Calculated properties

Within GFN1-xTB (tight binding), ordered In0.75Ga0.25N [Cm, monoclinic] (-1.2% biaxial strain in the (001) plane) is found to have an atomic volume of 16 Å³ per atom.

Fe16Y4B3C [P-6m2, hexagonal] was studied in GGA-PBE, where its a equals 5.065 angstrom and its c lattice constant equals 13.92 angstrom.

Within GGA-PBEsol, PtSTe [Cm, monoclinic] is found to have an electronic density of states near the Fermi level (within about 0.4 eV) of 0.299 states/eV per atom.

KGeAsCl2 [P-6m2, hexagonal] was studied in GGA-PBE, where its theoretical density equals 2.824 g/cc, its average nearest-neighbour interatomic distance equals 2.696 angstrom, its a equals 4.447 angstrom, its c lattice constant equals 8.843 angstrom and its average distance from the Ge site to its 5 nearest neighbors equals 2.579 angstrom.

A two-dimensional crystal of ZnH2O2 was studied in HSE06 hybrid DFT, where its computed band gap equals 3.9 eV.

SnZrSe4 [P-4m2, tetragonal] was studied in DFT-LDA, where its electronic density of states near the Fermi level (within about 0.2 eV) equals 0.200 states/eV per atom.

Mo3Ta3C4 [P3m1, trigonal] (+0.8% biaxial strain in the (0001) plane) was studied in PET-OMat-S (machine-learned potential), where its atomic volume equals 12 Å³ per atom.

Within PET-OMAD-S (machine-learned potential), ordered ZnS0.5Te0.5 [P3m1, trigonal] is found to have a Voigt–Reuss–Hill shear modulus of 26.29 GPa, an isotropic Young's modulus in the Voigt–Reuss–Hill (VRH) scheme of 68.67 GPa, a C11 of 98.92 GPa, a C12 of 43.84 GPa, a C13 of 31.82 GPa and a C33 of 118.7 GPa.

HgMnSSe [R3m] was studied in PET-OMat-S (machine-learned potential), where its lowest zone-center optical phonon frequency (negative if imaginary) equals 10.62 cm⁻¹.

AuAg3Mg4 [Im-3m, cubic] (-1.5% biaxial strain in the (001) plane) was studied in r2SCAN meta-GGA (remark: doubtful: the k-mesh, or the interpolation on it, may be too coarse), where its theoretical density equals 7.250 g/cc, its average nearest-neighbour interatomic distance equals 2.844 angstrom, its minimum first-shell coordination distance d_min of Mg equals 2.844 angstrom, its maximum first-shell bond length around magnesium equals 2.844 angstrom and its out-of-plane strain normal to (001) equals 2.186 %.

Within GGA-PBEsol, ordered ZnS0.5Se0.5 [P-4m2, tetragonal] (+3% biaxial strain in the (001) plane, other dimensions held) is found to have a strain-induced change in total energy of 16.74 meV/atom and a mean in-plane stress σ∥ (positive = tensile) of 4.064 GPa.

Pb2AuSi2 [Aea2, orthorhombic] was studied in GGA-PBE, where its theoretical density equals 9.370 g/cc, its average nearest-neighbour interatomic distance equals 2.675 angstrom, its a equals 6.431 angstrom, its unit cell dimension b equals 6.274 angstrom, its c lattice constant equals 11.73 angstrom and its average distance from the Si site to its 4 nearest neighbors equals 2.605 angstrom.